Computed values

When Ti2PSn (P63/mmc) is calculated with PET-MAD-S 1.6 (machine-learned potential), the formation enthalpy is -0.90 eV/atom.
We ran PBEsol on ZnPb5Se3Te3 (P3m1, no. 156) and found that its formation enthalpy is -0.39 eV/atom.
We ran PBEsol on BiSc3O6 (R-3) and found that its formation enthalpy is -2.94 eV/atom.
We ran RPA@r²SCAN on YCuTe2 (P-3m1) and found that its formation enthalpy is -1.01 eV/atom.
When La2S2HF (P-6m2) is calculated with HSE06, the formation enthalpy is -2.55 eV/atom.
We ran PET-OMAD-S (machine-learned potential) on ScLiNaSbS4 (P2/m, no. 10) and found that its formation enthalpy is -1.25 eV/atom.
When Ag3In2 (Fddd) is calculated with LAK (remark: doubtful: it includes the strain energy of another functional's geometry), the formation enthalpy is 0.10 eV/atom.
When cubic CaSiO3 perovskite (Pm-3m) is calculated with r2SCAN, the formation enthalpy is -3.08 eV/atom. Experiment gives CaSiO3 (β, P-1) a formation enthalpy of -1635.7 kJ/mol (298 K).
We ran HSE06 on Sc2MgGeO6 (R3, no. 146) and found that its formation enthalpy is -2.97 eV/atom.
We ran r²SCAN+D3(BJ) on Re2NbS4Se2 (P3m1, no. 156) and found that its formation enthalpy is -0.57 eV/atom.
When Al3Au8Mg4Si (Pm-3m, no. 221) is calculated with r²SCAN+rVV10, the formation enthalpy is -0.38 eV/atom.
We ran AM05 on Al5CrTi6 (P2/m, no. 10) (remark: doubtful: it includes the strain energy of another functional's geometry) and found that its formation enthalpy is -0.31 eV/atom.
When GaMnHfC (P-6m2, no. 187) is calculated with r2SCAN (remark: doubtful: it includes the strain energy of another functional's geometry), the formation enthalpy is -0.38 eV/atom.
When Lu3CP (Cmcm, no. 63) is calculated with PET-OMAD-S (machine-learned potential), the formation enthalpy is -0.84 eV/atom.
When CuAlTe2 (P42/m) is calculated with SCAN (remark: doubtful: it includes the strain energy of another functional's geometry), the formation enthalpy is -0.23 eV/atom.
We ran r2SCAN on Ni5Sc4Y (P4/mmm, no. 123) and found that its formation enthalpy is -0.45 eV/atom.
We ran r²SCAN+rVV10 on CuCrNb4B4 (P4/m, no. 83) and found that its formation enthalpy is -0.63 eV/atom.
When Al5LiIr6 (Cmmm, no. 65) is calculated with r2SCAN, the formation enthalpy is -1.00 eV/atom.
When Ni2PtMo6 (P-3m1, no. 164) is calculated with r2SCAN (remark: doubtful: it includes the strain energy of another functional's geometry), the formation enthalpy is 0.25 eV/atom.
We ran r2SCAN on Ga6NP4As (P3m1, no. 156) and found that its formation enthalpy is -0.38 eV/atom.
When Al2Cu3Ti (P6_3/mmc, no. 194) is calculated with AM05 (remark: doubtful: it includes the strain energy of another functional's geometry), the formation enthalpy is -0.28 eV/atom.
We ran r2SCAN on InMnVF6 (P312) and found that its formation enthalpy is -2.78 eV/atom.
When GaInCu2O4 (P-6m2, no. 187) is calculated with PBEsol, the formation enthalpy is -1.22 eV/atom.
We ran SOGGA on Fe2CrMgB4 (Pmmm, no. 47) (remark: doubtful: it includes the strain energy of another functional's geometry) and found that its formation enthalpy is -0.41 eV/atom.
We ran MACE-MPA-0 (machine-learned potential) on TaW3Cu2 (Cmmm) and found that its formation enthalpy is 0.20 eV/atom.
When Pt2RhAl5 (P3m1, no. 156) is calculated with MACE-MPA-0 (machine-learned potential), the formation enthalpy is -0.46 eV/atom.
We ran LDA on La4SbP2Te (P2/m, no. 10) and found that its formation enthalpy is -1.56 eV/atom.
We ran LDA on Zn2PbSe4 (I-4) (remark: doubtful: it includes the strain energy of another functional's geometry) and found that its formation enthalpy is -0.36 eV/atom.
We ran HSE06 on AuZnSb (P6_3mc, no. 186) (remark: doubtful: it includes the strain energy of another functional's geometry) and found that its formation enthalpy is -0.05 eV/atom.
When Pd2Yb (Fd-3m, no. 227) is calculated with TPSS, the formation enthalpy is -0.82 eV/atom.
We ran PET-OMat-S (machine-learned potential) on CdZnCu2Mg4Ba2 (P4mm, no. 99) and found that its formation enthalpy is -0.12 eV/atom.
We ran LDA on C5H9Br4Hg2NO2 (P1) (remark: doubtful: it includes the strain energy of another functional's geometry) and found that its formation enthalpy is -0.55 eV/atom.